Formula	Symmetry	System	Method	Remark	Result
a-InGaZnO4 (cooling rate 3 K/ps)	-	O atom (bonded to 1 In, 1 Ga and 1 Zn; 3.43 Å from the defect) at an O vacancy (charge +2; the missing O was bonded to 1 In and 1 Ga; nearest metals In at 2.3 Å, Zn at 2.9 Å, Ga at 3.1 Å, In at 3.2 Å and In at 3.3 Å)	r²SCAN	not checked against measurements; a learned potential made the glass; includes a lasting rearrangement of the glass; without the cell's charged background, about 0.2 eV higher per unit of positive charge; with the core hole its sign may differ	initial-state contribution to the O 1s binding energy shift from the average over O atoms in the defect-free film 0.04 eV; ΔE_B(O 1s, initial state) with respect to the same site in the defect-free cell 0.08 eV
Si dangling bond back-bonded to two Si and one O near the SiO2/Si(001) interface	-	1.2 Å into the Si from interface 1, total charge 0, reaction: Si-H + HCl → Si-Cl + H2	RPBE	one path at one site in one model; the reactants have a lower arrangement; not checked against measurements	E(initial) w.r.t. isolated passivated site (q = 0) + gas-phase HCl 1.39 eV
additional F atom in a-Ti35Si22N43	-	in one cell, at the most stable site, with nearby atoms Si 1.70, Ti 2.28, Ti 2.61, Ti 2.67 Å away	r²SCAN	a most stable site has a host atom moved to another place, and a lower one may have been missed; a learned potential made the glass	q_Bader(F) -0.90 e; approximate partial atomic volume of fluorine 8.3 Å^3; max. host atom displacement (N moves most) 4.65 Å
gaseous Co(NH2)(iPr-amd)⁺	-	quintet, cation of: amido(N,N'-diisopropylacetamidinato)cobalt	PBE0-D3(BJ)//ωB97X-D3(BJ)	the triplet is spin-contaminated, so the true gap may differ much; a ground state's spin is unsure	triplet energy relative to the quintet (without ZPE) 0.09 eV
cubic tantalum	No. 229	Ta-site Pd at an edge dislocation with b ∥ ⟨100⟩, Burgers vector ⟨100⟩, line along ⟨011⟩, glide plane (011), one defect per 9.3 Å of line	GGA-PBEsol	the same calculation in r2SCAN missed its lab check	dislocation binding energy E_b (E_b > 0 means attraction) 0.78 eV
gaseous Zr(CF3)Cl3	-	name: trichloro(trifluoromethyl)zirconium	G0W0@ωB97X-D3(BJ)//ωB97X-D3(BJ)	not checked against measurements	ionization energy of occupied level 1, counted from the highest, degenerate levels grouped 11.4 eV; ionization energy of occupied level 2, counted from the highest, degenerate levels grouped 12.4 eV; ionization energy of occupied level 3, counted from the highest, degenerate levels grouped 12.7 eV; ionization energy of occupied level 4, counted from the highest, degenerate levels grouped 13.2 eV; ionization energy of occupied level 5, counted from the highest, degenerate levels grouped 13.9 eV; ionization energy of occupied level 6, counted from the highest, degenerate levels grouped 15.1 eV
bare monoclinic HfO2(-111)	-	one impact of a neutral 5 eV H atom, incident along the normal, on a line that passes 0.80 Å from O 1.2 Å below the top and 1.59 Å from Hf 1.2 Å below the top, slab at 0 K	r2SCAN molecular dynamics	not checked against measurements; one trajectory, not a mean	relaxed depth of the retained H under the host's uppermost atom, negative when above 2.8 Å; number of original slab bonds still broken between the remaining atoms after relaxation 0.00
(010)-oriented β-Ga2O3 with a hydroxylated surface, 5.8 terminal and 5.8 bridge-bonded OH per nm²	-	reaction O-GaEt2* + O3 → O-GaEt(CH2CH2-OOOH)* (oxidant's insertion; following O-H* + GaEt3 → O-GaEt2* + C2H6; the grafted Ga is bonded to one O and one OH of the surface), 1.37 nm² cell	ωB97M-V//r2SCAN+rVV10	not checked against measurements; a higher saddle may lie on the way; a lower path may exist; an electron probably moves on adsorption; one determinant describes ozone poorly; the surface has already gained unpaired spins	barrier height referenced to the adsorbed state 1.80 eV